| formula | symmetry | case | method | result |
|---|---|---|---|---|
| MnCoSn4 | - | slab model of the (100) surface, ~10 Å thick | GGA-PBEsol | a-axis lattice constant 5.322 Å; b 6.431 Å; mean nearest-neighbor separation 2.612 Å; vertical height h between the lowest and highest atoms 8.699 Å |
| hexagonal Ti4InSiC2 | P-6m2, hexagonal | - | r²SCAN | a-axis lattice constant 3.093 Å; c-axis length 13.45 Å; theoretical density 5.340 g/cm³; mean nearest-neighbor separation 2.298 Å; shortest nearest-neighbor distance 2.100 Å |